Calculated properties

[transition-state theory on ωB97M-V//r2SCAN+rVV10] amorphous SiO2 film surface with an areal OH density of 4.1/nm², reaction O-H* + Ta(NtBu)(NMe2)3 → O-Ta(NtBu)(NMe2)2* + HNMe2 (Ta(NtBu)(NMe2)3 = (tert-butylimido)tris(dimethylamido)tantalum), 1.45 nm² slab cell, gas phase at 10 Pa (remark: not checked against measurements; one patch of a glass that a learned potential made; the slab has a lower form): E_A (Arrhenius) for volatile product desorption at 250 °C = 0.67 eV, decadic logarithm of the rate constant for release of the gaseous product from the surface in s⁻¹ at 250 °C = 11.8